Formula  Space group  Method  Result  experimental value
cubic Sb4SiS8  F-43m, No. 216  r2SCAN meta-GGA  density 3.80 g/cm³; energy above competing phases 49 meV/atom; cohesive energy 3.32 eV/atom  -
trigonal MgBe2Te2Se  P3m1, No. 156  r²SCAN+rVV10  density 4.40 g/cm³; energy above competing phases 40 meV/atom; cohesive energy 3.65 eV/atom  -
orthorhombic PbS  Cmcm, No. 63  optB86b-vdW  density 7.67 g/cm³; energy above competing phases 35 meV/atom  PbS (galena, Fm-3m): density = 7.6 g/cm³
tetragonal Tb5Ag2Sb  I4/mcm, No. 140  r²SCAN+rVV10  density 8.92 g/cm³; energy above competing phases 24 meV/atom; states at Fermi level 0.81 per eV per atom  -
GdCuO3  R-3c  r2SCAN meta-GGA  density 8.24 g/cm³; energy above competing phases 44 meV/atom; cohesive energy 5.49 eV/atom  -
chalcopyrite CdSiAs2  -  r2SCAN meta-GGA  density 5.03 g/cm³; energy above competing phases -48 meV/atom; cohesive energy 3.07 eV/atom  density = 5.12 g/cm³ (chalcopyrite, 298 K, X-ray)
In3W4Se11  P321  vdW-DF3-opt2  density 7.57 g/cm³; energy above competing phases 23 meV/atom  -
SrIn2Se2  R-3m  r²SCAN+rVV10  density 5.43 g/cm³; energy above competing phases 63 meV/atom; cohesive energy 3.68 eV/atom  -
Y4C5  Pbam  r2SCAN meta-GGA  density 4.77 g/cm³; energy above competing phases 0 meV/atom; cohesive energy 6.53 eV/atom; states at Fermi level 0.35 per eV per atom  -
triclinic Cu4SnSiTe6  P1, No. 1  r²SCAN+rVV10  density 6.00 g/cm³; energy above competing phases 28 meV/atom; cohesive energy 3.43 eV/atom  -
MgSnTe2  R-3m  r²SCAN+rVV10  density 5.67 g/cm³; cohesive energy 3.18 eV/atom; states at Fermi level 0.023 per eV per atom  -
triclinic In17RuMo2SbO36  P1, No. 1  r2SCAN meta-GGA  density 7.03 g/cm³; energy above competing phases 46 meV/atom  -